Simulation summary

Within DFT (r2SCAN), the (10-1) surface of Hf7ZrO16 in P1 is found to have a specific surface energy of 1.45 J m⁻².

Br1 Hg2 In1(1 5 1) surface in Cmcm, orthorhombic was studied in r2SCAN+rVV10 (remark: perhaps lowered by a distortion), where its specific surface energy equals 0.31 J m⁻².

The (3-1-21) surface of Li2MoO4 in R-3 was studied in DFT (r2SCAN), where its specific surface energy equals 0.42 J m⁻².

Within DFT (r2SCAN), In3 Rh1 Sc4(1 1 0) surface in Im-3m, cubic is found to have a specific surface energy of 1.05 J m⁻².

Within r2SCAN+rVV10, Mg1 Te1(1 0 0) surface in Fm-3m, cubic is found to have a specific surface energy of 0.41 J m⁻².

The (001) surface of Sm2Ru5Ga9 in I4/mmm was studied in DFT (r2SCAN), where its specific surface energy equals 1.55 J m⁻².

Within r2SCAN+rVV10, orthorhombic LiInS2(1 1 0) surface is found to have a specific surface energy of 0.66 J m⁻².

Within DFT (r2SCAN), Ag7 La8 Na1 O16(-1 1 2) surface in P-1, triclinic is found to have a specific surface energy of 0.57 J m⁻².

Al7 Ba2 Mg1(1 0 1) surface in C222, orthorhombic was studied in r2SCAN+rVV10, where its specific surface energy equals 0.94 J m⁻².

Within r2SCAN+rVV10, Cs1 K3(30-31) surface in P63/mmc, hexagonal (remark: perhaps lowered by a distortion) is found to have a specific surface energy of 0.11 J m⁻².

Within DFT (PBEsol), the (21-30) surface of IrB in P-6m2 is found to have a specific surface energy of 2.44 J m⁻².

La1 Pt1 Si2(1 1 0) surface in Cmcm, orthorhombic was studied in DFT (r2SCAN), where its specific surface energy equals 1.33 J m⁻².

Pd8 Ta1(4 1 1) surface in I4/mmm, tetragonal was studied in DFT (r2SCAN), where its specific surface energy equals 1.82 J m⁻².

Within DFT (r2SCAN), Cu3 Ga2 Pd3(1 1 2) surface in P-4m2, tetragonal is found to have a specific surface energy of 1.33 J m⁻².

Mo2 O9 Zn3(1 0 -2) surface in P21/m, monoclinic was studied in DFT (r2SCAN), where its specific surface energy equals 0.46 J m⁻².

Ag2 Ba1 S4 Si1(1 0 0) surface in I-42m, tetragonal was studied in DFT (r2SCAN), where its specific surface energy equals 0.38 J m⁻².

Within DFT (r2SCAN), the (001) surface of Tl3ErSe3 in P21/m is found to have a specific surface energy of 0.07 J m⁻².

Ge1 Nb1 Te6(1 0 -1) surface in Pm, monoclinic was studied in r2SCAN+D4, where its specific surface energy equals 0.24 J m⁻².

Within DFT (r2SCAN), Nb6 Sb1 Ta1(2 0 1) surface in Pm-3, cubic is found to have a specific surface energy of 2.37 J m⁻².

Within DFT (r2SCAN), Al4 Ce1 Co1(1 0 1) surface in Pmma, orthorhombic is found to have a specific surface energy of 1.47 J m⁻².

Within DFT (PBEsol), the (001) surface of ScC in Pnma is found to have a specific surface energy of 1.99 J m⁻².

Within DFT (r2SCAN), Sc5 Si6(1 5 1) surface in Cmmm, orthorhombic is found to have a specific surface energy of 1.22 J m⁻².

Bi1 Cs1 K1 Sn1(1 1 1) surface in Pbcm, orthorhombic was studied in r2SCAN+rVV10, where its specific surface energy equals 0.33 J m⁻².

Ho1 Pt1 Sb1(1 0 0) surface in F-43m, cubic was studied in DFT (r2SCAN) (remark: may be polar), where its specific surface energy equals 1.33 J m⁻².